First-principles data

With DFT-r2SCAN, we obtain for Pt2Zr4N (Fd-3m) a cell volume per atom of 18 A^3/atom.